DFT results

Q: What does DD-PBE0 give for F on O's site in amorphous Ga-Zn oxide (Ga:Zn = 1:2) (at an O site originally bonded to Ga at 1.83 Å, Ga at 1.85 Å, Zn at 1.99 Å) (remark: a learned potential made the glass; not checked against measurements; one site in one model; includes a lasting rearrangement of the glass)?
A: The Fermi level, counted upwards from the conduction band minimum, at which the ion takes two electrons and parts into a neutral O vacancy and a distant ion (charge +1) is -0.14 eV.

Task: estimate the optB86b-vdW on r2SCAN geometries result for Ag diffusion by exchange with a vacancy in platinum dialuminide (PtAl2) in Fm-3m (on Al's site, paired with a vacancy of Al, rich limits set by the pure elements or spontaneous vacancies, ignoring other compounds) (remark: the same calculation in r2SCAN missed its lab check; diffusion in real samples may be far faster).
Answer: Pt-rich activation energy for diffusion via equilibrium vacancies 1.87 eV and Al-rich activation energy for diffusion via equilibrium vacancies 3.20 eV

Q: What does hybrid DFT (HSE06) give for interstitial O atom in the vicinity of the a-Al2O3/a-In3GaZn2O8 interface (3.6 Å into the amorphous Al2O3 from interface 1, bonded to 1 Al + 1 In + 1 O at charge +1, bonded to 3 Al at charge -2, Fermi level at the VBM of amorphous In3GaZn2O8, against O2 molecules) (remark: one site in one model; not converged with the cell's size; not checked against measurements)?
A: The E^f (q = -1) is 3.26 eV.

Q: What does RPBE give for Mn substituting for Ti at the (131) twin boundary in C54 TiSi2 (one solute atom per 0.73 nm², with a the shortest axis and c the longest) (remark: not checked against measurements)?
A: The ΔE_seg for the lowest-energy segregation site, bulk TiSi2 substitutional reference (negative = attractive) is -0.33 eV.

Task: estimate the PBEsol on r2SCAN geometries result for interstitial W in a-SiCN:H with 39 at.% H (Fermi level at mid-gap) (remark: not checked against measurements; the glass is a bond-switching model; no lower charge was tried).
Answer: preferred charge state 0.00 e

Q: What does RPBE//r2SCAN+rVV10 give for the ligand transfer F* + SiCl(CH3)3 → Cl* + SiF(CH3)3, which hands Cl to a top Mg atom (originally bonded to 5 F) on MgF2(110) (1.58 nm² cell) (remark: not checked against measurements; the ligand ends on another atom)?
A: The ΔE from the most strongly bound state found to the isolated products is 0.34 eV.

Task: estimate the transition-state theory on HSE06-D3(BJ)//r2SCAN+rVV10 result for the reaction Ga(CH3)2* → GaCH3* + CH3* (decomposition of an adsorbed fragment; the group's CH3 moves to a surface In atom that is three or more bonds from its site, and its Ga atom bonds to a surface N atom that is two bonds from its site) at two bonded surface atoms (In-H and N-Ga(CH3)2) on otherwise clean InN(10-10) (1.61 nm² cell) (remark: r2SCAN+rVV10 missed its lab check on barriers).
Answer: log10 of k in 1/s for the activated step at a temperature of 400 °C 9.0, log10 of k in 1/s for the activated step at a temperature of 550 °C 9.6 and log10 of k in 1/s for the activated step at a temperature of 700 °C 10.0

Q: What does HSE06 on r2SCAN geometries give for an In atom (bonded to 5 O at 2.00 to 2.36 Å) in amorphous In-Ga-Zn-O (In:Ga:Zn = 2:1:1) (defect-free, quenched sample 8) (remark: such values missed their lab check, which had only other elements; a learned potential made the glass)?
A: The quadrupole coupling constant C_Q of ¹¹⁵In is -234 MHz.

Task: estimate the ωB97M-V/C-PCM//B3LYP-D4 result for the wet-etch step in which water, with the help of NH3(aq), cleaves the Si-O bond of Si(OH)3-OB(OH)2 (model cluster for borosilicate glass) (3 further explicit waters, etchant at 1 mol/L, associative path) (remark: this method missed its lab check; the change with temperature is unreliable).
Answer: log10(k_Eyring/s⁻¹) per bond at 80 °C with 1 mol/L etchant 2.8

Q: What does r2SCAN+rVV10 give for rock salt Al0.75Sc0.25N with Ca on 8.33% of the cation sites and Zr on 8.33% of the cation sites (stress-free, one quasi-random Al28Sc12Zr4Ca4N48 cell)?
A: The mean Bader net atomic charge on aluminum is 2.51 e, the mean Bader net atomic charge on scandium is 1.89 e, the mean Bader net atomic charge on calcium is 1.38 e, the mean Bader net atomic charge on zirconium is 2.35 e and the mean Bader net atomic charge on nitrogen is -2.25 e.

Q: What does hybrid DFT (HSE06) give for a nearest-neighbor Ca_Al–F_O pair in sapphire (aluminum(III) oxide) (charge +1, spin 1/2, about C1 symmetry, nucleus: Al with 6 O at 1.85 to 1.97 Å, 1.87 Å from the atom with the most spin) (remark: the isotropic part lacks core polarization)?
A: The isotropic ²⁷Al HFCC is -11.8 MHz and the ²⁷Al dipolar hyperfine coupling b (A∥ = a_iso + 2b) is 0.76 MHz.

Q: What does DD-r2SCAN + one-dimensional multiphonon theory with HSE06 coupling give for interstitial C in monoclinic ZrO2 in P21/c (net spin 1 μB at charge -1 and 0 μB at charge -2, in a metastable form at charge -2) (remark: one charge is never the lowest (negative U); such values missed their lab check badly, and real capture can be far faster)?
A: The direct multiphonon electron capture cross-section at 300 K, charge state -1 is 3.2e-18 cm².

Task: estimate the r2SCAN+rVV10 result for one CO molecule on free-standing monolayer 1H-MoS2 with a hole of one ring (three Mo and three S columns) (chemisorbed) (remark: one such state, which may not be the lowest).
Answer: maximum atomic displacement in the sheet 0.09 Å and total spin magnetic moment 2 μ_B

Task: estimate the DFT (r2SCAN) result for argon trapped by the aluminum vacancy in Al3Ni2 in P-3m1 (the lowest of the inequivalent Al sites, Ar next to 5 Al and 2 Ni, host Ni displaced off the lattice sites).
Answer: ħω_min of the three Ar normal modes (frozen host) 15 meV, ħω_2 of Ar in the frozen host (ω1 ≤ ω2 ≤ ω3) 21 meV and highest vibrational mode energy ħω of Ar (host atoms fixed) 25 meV

Q: What does r2SCAN with HSE06 band edges give for Ir on C's site in Si2CN4 in Aea2 (with chemical potentials relative to the elements of 0 eV for Ir and 0 eV for C) (remark: the host itself is unstable; the chemical potentials are unsure; not converged with the cell's size; not checked against measurements)?
A: The formation energy (charge +2, Fermi level at VBM) is 3.38 eV, the formation energy (charge +1, Fermi level at VBM) is 3.49 eV, the formation energy (charge 0, Fermi level at VBM) is 5.18 eV, the formation energy (charge -1, Fermi level at VBM) is 7.74 eV, the formation energy (charge -2, Fermi level at VBM) is 11.84 eV and the midgap formation energy is 4.85 eV.

Q: What does rev-vdW-DF2 give for cyclo[CH(SiCl3)CHCHCHCH]* → (Cp)* + SiCl3* on the Sc/Si-terminated ScSi(010) surface (axes c < a < b) (remark: not checked against measurements)?
A: The ΔEr (each adsorbed species calculated separately) is -2.30 eV.

Q: What does r2SCAN with half a core hole give for an O atom (neighbours Ga at 1.92 Å (which has 5 O), Ga at 1.94 Å (5 O), Zn at 2.03 Å (4 O), In at 2.43 Å (6 O)) in amorphous In-Ga-Zn-O (In:Ga:Zn = 2:3:1) (defect-free, quenched sample 1, 1 eV broadening, energy scale calibrated to ZnO's measured peak) (remark: such values missed their lab check; a learned potential made the glass)?
A: The onset energy of the oxygen K-edge NEXAFS spectrum at the 0.25 Mb level is 532.30 eV, the centroid energy of the O K-edge absorption spectrum between 528 and 548 eV is 539.03 eV, the O K-edge XANES peak energy (peak 1 of 4) is 535.5 eV, the absorption peak position E_peak at the O K edge (peak 2 of 4) is 538.4 eV, the photon energy at the 3rd of 4 O K-edge absorption maxima is 541.2 eV and the position of the 4th of 4 absorption peaks at the O K edge is 544.5 eV.

Task: estimate the RPBE on r2SCAN geometries result for P substituting for Ru in amorphous Ru80P20 (mean over sites) (remark: the same calculation in r2SCAN missed its lab check; a learned potential made the glass; some hops differ from the host atom's; sites were chosen for an easy hop of the host's atom).
Answer: ΔQ relative to Ru self-diffusion (ΔEm − Eb, vacancy mechanism, Eb > 0 for attraction) -0.25 eV

Q: What does hybrid DFT (HSE06) give for an As dangling bond (backed by one Al, one Ga and one In) with added Br near the interface of Al2O3 on As-terminated In0.5Ga0.5As(001) (0.8 Å into the In0.5Ga0.5As from interface 2, the lower As-terminated (001) face of In0.5Ga0.5As against Al2O3) (remark: one site in one model; the passivant also bonds to other atoms)?
A: The integrated spin density in charge state 0 is 0.00 μ_B, the shortest interatomic distance from the Br atom to a bonded neighbour, As, charge state 0 is 2.432 Å and the atomic charge of Br in the intrinsic atomic orbital basis, charge state 0 is -0.04 e.

Q: What does optB88-vdW//rev-vdW-DF2 give for the CC(O)CC(O)O adsorbate on Ir(100) (remark: the same calculation in rev-vdW-DF2 missed its lab check)?
A: The formation energy relative to CH4(g), H2O(g) and H2(g) is 5.58 eV.

Q: What does r2SCAN on HSE06 geometries give for Fe_B in cubic boron nitride (charge -1, spin 2, about D2d symmetry, nucleus: B with 4 N at 1.51 to 1.59 Å, 2.59 Å from the atom with the most spin, mean of 4 alike) (remark: in a test radical the isotropic part was over 25% off the all-electron value)?
A: The isotropic component of the boron-11 hyperfine interaction is 2.76 MHz and the A_dip(¹¹B) (A∥ = A_iso + 2A_dip) is 1.24 MHz.

Task: estimate the ωB97M-V/SMD//B3LYP-D4 with no outer waters result for the aqueous conversion of [Hf(C6H4NO2)(OH)5]²⁻ (pentagonal bipyramidal, singlet, ligand bound by 1 carboxyl O and 1 ring N) to [Hf(C6H4NO2)(OH)5]²⁻ (octahedral, singlet, ligand bound by 1 carboxyl O) (ligand, in any protonation state: picolinate) (remark: not checked against measurements).
Answer: ΔG°(25 °C) -4.1 kJ/mol

Task: estimate the HISS result for a nearest-neighbor v_O–v_O pair in alpha-quartz silicon(IV) oxide in P3_221 (net spin 0 μB at charge 0 and 1 μB at charge -1, in a metastable form at charge 0) (remark: such values missed their lab check).
Answer: vertical defect-to-conduction-band transition energy, initial charge -1 2.65 eV and vertical emission energy for radiative hole capture at charge state -1 6.32 eV

Task: estimate the HSE06 ΔSCF on r2SCAN geometries result for a Zn atom (neighbours O at 1.87, 1.94, 1.98 and 2.01 Å; nearest metal In at 3.05 Å; 2.19 Å from the defect) at an O vacancy (charge +2; the missing O was bonded to 2 In, 1 Ga and 1 Zn; nearest metals Zn at 2.2 Å, Ga at 2.3 Å, In at 2.5 Å, In at 2.5 Å and Ga at 3.2 Å) in amorphous In-Ga-Zn-O (In:Ga:Zn = 4:1:1) (remark: not checked against measurements; a learned potential made the glass; includes a lasting rearrangement of the glass; without the cell's charged background, about 0.2 eV higher per unit of positive charge).
Answer: Zn 2p XPS binding energy shift vs. the mean over Zn atoms in the defect-free film -0.08 eV